First-principles data

GaEt3 adsorbed on bare anatase TiO2(101) (coverage 0.86 per nm², intact) was studied in RPBE-D3//r2SCAN+rVV10 (remark: not checked against measurements), where its adsorption energy (negative if bound) equals -1.28 eV.
A phosphorus–indium divacancy (v_{P}–v_{In}) in InP (charge 0, atom: P with 3 In at 2.52 to 2.54 Å, 2.2 Å from the defect) was studied in HSE06 ΔSCF on r2SCAN geometries (remark: such values missed their lab check, which had only other elements; one k-point can split like atoms by about 0.3 eV), where its core-level P 2p binding-energy shift (relative to the perfect crystal) equals -0.65 eV.
gaseous SiF4(NH3) (name: amminetetrafluorosilicon) was studied in ωB97M-V//ωB97X-D3(BJ), where its N 2p share of the orbital emptied by vertical ionization equals 49 %, its F 2p share of the orbital emptied by vertical ionization equals 44 %, its N 2s share of the orbital emptied by vertical ionization equals 5 % and its root-mean-square radius of the orbital emptied by vertical ionization equals 1.6 Å.
ZrCl3(OAc)⁺ → ZrCl3⁺ + OAc (gas phase) was studied in ωB97M-V//ωB97X-D3(BJ) (remark: not checked against measurements), where its dissociation energy at 0 K equals 2.93 eV.
single Ta atom on Se-deficient freestanding monolayer InSe, one Se atom removed from the top surface was studied in HSE06+rVV10 on r2SCAN+rVV10 geometries (remark: the same calculation in r2SCAN+rVV10 missed its lab check; may not be converged), where its energy relative to the free atom (at the transition state for passing through) equals -4.07 eV and its energy relative to an adatom on the pristine sheet (at the transition state for passing through) equals 0.27 eV.
Within r2SCAN-D4//ωB97X-D3(BJ), dissociative electron capture by gaseous ZrOF to give ZrF + O⁻ (remark: not checked against measurements; a ground state's spin is unsure) is found to have a thermochemical threshold energy at 0 K of 6.38 eV.
Within ωB97M-V/SMD//B3LYP-D4 with 12 explicit outer waters, the aqueous equilibrium [Zn(H2O)6]²⁺ + C7H5N2⁻ ⇌ [Zn(C7H6N2)(OH)(H2O)2]⁺ + 3 H2O (ligand, in any protonation state: benzimidazole) (remark: this method missed its lab check; the method's mean absolute error on like measurements is 1.8 log units) is found to have a log10 of the binding constant at 25 °C of 9.6 and a standard Gibbs energy of reaction at 25 °C of -54.5 kJ/mol.
Ge on Al's site next to interstitial H in α-Al2O3 in R-3c (charge 0) was studied in r²SCAN (remark: such values missed their lab check), where its initial-state O 1s binding-energy shift from the perfect crystal (mean over 3 atoms 1.9 Å from the defect's centre) equals -0.26 eV, its initial-state O 1s binding-energy shift from the perfect crystal (mean over 3 atoms 2.6 Å from the defect's centre) equals 0.49 eV, its initial-state O 1s binding-energy shift from the perfect crystal (mean over 3 atoms 2.7 Å from the defect's centre) equals 0.06 eV and its initial-state O 1s binding-energy shift from the perfect crystal (mean over 2 atoms 4.2 Å from the defect's centre) equals -0.17 eV.
a 3-layer MoSe2 slab with the stacking sequence AbA-CaC-AbA (stacking sequence read from the bottom up, capital letters denote anions) was studied in r2SCAN+rVV10, where its spacing between the facing atomic planes of layers 1 and 2 (from the bottom) equals 3.248 Å and its spacing between the facing atomic planes of layers 2 and 3 (from the bottom) equals 3.248 Å.
the molecular O2 interstitial defect in amorphous InGaO (In/Ga = 3/1) (next to a void, where at charge 0 it settles as molecular O2 in the triplet state, one O lacking metal bonds and the other forming a 2.49 Å bond to In) was studied in DD-PBE0 (remark: a learned potential made the glass; not checked against measurements, and a related check on crystals missed; one site in one model), where its transition level below conduction band (0/-2) equals 0.42 eV, its transition level below conduction band (0/-1) equals 0.61 eV and its transition level below conduction band (-1/-2) equals 0.24 eV.
Within r2SCAN ΔSCF, an O atom (neighbours Ga at 1.87 Å (which has 4 O), Ga at 1.89 Å (4 O), Ga at 1.90 Å (5 O); 2.65 Å from the defect) at an O vacancy (charge 0; the missing O was bonded to 3 Ga; nearest metals Ga at 1.5 Å, Ga at 1.6 Å, Ga at 2.5 Å, Ga at 3.3 Å and Ga at 3.3 Å) in Ga2O3 in the amorphous state (remark: not checked against measurements; a learned potential made the glass) is found to have a core-level O 1s binding-energy shift (relative to its element's mean in the defect-free film) of 0.54 eV.
the gas-phase dissociative ionization e⁻ + In(acac) → In + acac⁺ (rearranged) + 2 e⁻ (acac: acetylacetonato) was studied in CCSD(T)//ωB97X-D3(BJ) (remark: not checked against measurements), where its thermochemical threshold energy at 0 K equals 12.26 eV.